Calculated properties

We ran RPBE on r2SCAN geometries on the coherent twin boundary on (112) in Mo (molybdenum) (Im-3m, No. 229) (under 3% compressive strain along the plane's normal, counting the work against that constant stress) (remark: not checked against measurements) and found that its fault energy per unit area is 648 mJ/m².
We ran r2SCAN with a full core hole on an O atom (neighbours In at 2.13 Å (which has 5 O), In at 2.16 Å (5 O), Ga at 2.20 Å (5 O), In at 2.33 Å (5 O); 2.44 Å from the defect) at an O vacancy (charge +2; the missing O was bonded to 4 In; nearest metals In at 2.1 Å, In at 2.5 Å, In at 2.6 Å, In at 2.7 Å and Zn at 3.6 Å) in amorphous oxide with a metal composition of In:Ga:Zn = 2:1:1 (1 eV broadening, energy scale calibrated to ZnO's measured peak) (remark: such values missed their lab check; a learned potential made the glass) and found that its oxygen K-edge XAS onset (0.25 Mb cross-section threshold) is 531.13 eV, its spectral centroid Ec of the oxygen K-edge absorption in the range 528 to 548 eV is 538.23 eV, its O K-edge XAS peak position (1st of 3 peaks) is 532.3 eV, its O K-edge NEXAFS peak energy (2nd peak out of 3) is 536.3 eV and its energy of the 3rd of 3 absorption maxima at the oxygen K edge is 540.3 eV.
When RP-phase Ba3Ti2O7 (stress-free) is calculated with r2SCAN+rVV10 (remark: not checked against measurements), the energy relative to 2 perovskite BaTiO3 + 1 rock-salt BaO is -377.2 meV per formula unit.
When a Ga atom (bonded to 4 O at 1.84 to 1.90 Å) in amorphous In-Ga-Zn oxide (In:Ga:Zn = 1:3:6) (defect-free, quenched sample 2) is calculated with DFT (r2SCAN) (remark: such values missed their lab check; a learned potential made the glass), the C_Q (e²qQ/h) of ⁷¹Ga is 13.7 MHz and the electric field gradient asymmetry parameter is 0.25.
When an N atom (in C8H18MoN2; bonded to C and Mo; accepting an H bond from O; one of 2 alike) of the adsorbed product of the step O-Mo(NtBu)2(NMe2)* + H → O-Mo(NtBu)2* + HNMe2 (earlier: Mo(NtBu)2(NMe2)2 binds at O-H and loses NMe2 as HNMe2) on α-cristobalite SiO2(101) with 4.9 single silanols per nm² (coverage 0.61 per nm²) is calculated with r2SCAN on r2SCAN+rVV10 geometries (remark: the product may have lower forms), the ground-state partial charge on N from Bader analysis is -1.16 e, the atoms-in-molecules (AIM) charge on N with the core vacancy present and its charge counted is -1.07 e, the screening electrons gained by the adsorbate with the core hole (Bader count, which overstates charge transfer) is 0.22 and the max–min spread in initial-state N 1s chemical shifts among like atoms is 0.09 eV.
When F on O's site next to a vacancy of O in monoclinic HfO2 (P21/c) (on the O site with 4 Hf neighbours at a mean 2.20 Å and the O site with 3 Hf neighbours at a mean 2.08 Å, net spin 0 μB at charge +1 and 1 μB at charge 0) is calculated with DD-r2SCAN (remark: from an extrapolated curve; such barriers missed their lab check, and real ones can be far lower), the ΔEb for electron capture, q = +1 (classical, from potential energy curves along the configuration coordinate) is 0.03 eV.
We ran PBEsol at r2SCAN's lattice on the (H_i + Sc_Hf) complex in ordered Hf0.5Zr0.5O2 (Pc, No. 7) (polar orthorhombic phase, Hf and Zr in alternate (001) planes, charge +1, C1 symmetry, local vibrational mode: the 3rd highest of 3, a bend or wag of H across its bond to O) (remark: may lie within the host's longitudinal optical band) and found that its ν_harm is 834 1/cm.
When the aqueous [VCl(H2O)5]²⁺ ion (octahedral, triplet) is calculated with B3LYP-D4/C-PCM with no outer waters, the r(O–H) for the most positive H is 0.972 angstrom, the ZPVE is 328.2 kJ mol⁻¹ and the V coordination number is 6.